First-principles data

The reaction C7H15F3NSi* → CH2* + C6H13F3NSi* at a full inhibitor layer of (dimethylamino)dimethyl(3,3,3-trifluoropropyl)silane (bound by SiMe2(C2H4CF3)(NMe2) → SiC7H15NF3* + ½ H2; 1.9 per nm²) on bare Ru(0001) surface (A = 1.57 nm² per cell) was studied in transition-state theory on optB88-vdW//r²SCAN+rVV10 (remark: r2SCAN+rVV10 missed its lab check on layers' densities and losses; the products may lie far above their lowest places; with estimated vibrations), where its log10 of the reverse rate constant in s⁻¹ (250 °C) equals 8.4.
The reaction Mo(CO)6 → Mo(CO)5* + CO* on clean TiN (100) facet (1.16 nm² surface unit cell, gas-phase pressure of 10 Pa) was studied in transition-state theory on r²SCAN+rVV10 (remark: this method missed its lab check on sticking probabilities; a higher saddle may lie on the way; an unconfirmed saddle; the product can fall back, so it assumes a further step that takes 1 s), where its log10 of the net rate per site in s⁻¹, ignoring competing reactions (150 °C) equals 4.2, its log10 of the net rate per site in s⁻¹, ignoring competing reactions (250 °C) equals 4.2, its log10 of the net rate per site in s⁻¹, ignoring competing reactions (350 °C) equals 3.8 and its log10 of the net rate per site in s⁻¹, ignoring competing reactions (450 °C) equals 1.5.
The reaction MoO2Cl2 → MoO2Cl2* (between the inhibitors) at a full inhibitor layer of butanal (bound by butanal → C4H7O* + ½ H2; 6.1 per nm²), less one molecule per cell, on bare Co(0001) surface (A = 1.47 nm² per cell) was studied in optB88-vdW//r²SCAN+rVV10 (remark: not checked against measurements; the inhibitors move aside, over an unknown barrier; the reference layer relaxed to a lower form; the top may be a constrained point on the way into the layer), where its transition-state energy (relative to the separated reactants) equals 0.14 eV and its activation barrier (from the adsorbed state) equals 0.66 eV.
The reaction MoO2Cl2 → MoO2Cl* + Cl* at a full inhibitor layer of aniline (bound by aniline → C6H6N* + ½ H2; 3.5 per nm²), less one molecule per cell, on (2×1)-O/W(110) with 1/2 ML of O at 3-fold sites (A = 1.70 nm² per cell) was studied in r²SCAN+rVV10 (remark: not checked against measurements; an unconfirmed saddle), where its transition-state energy (relative to the separated reactants) equals -2.14 eV, its activation barrier (from the adsorbed state) equals 0.56 eV and its shift of the transition-state energy by the inhibitor (inhibited less uninhibited surface, each at its best site) equals 0.12 eV.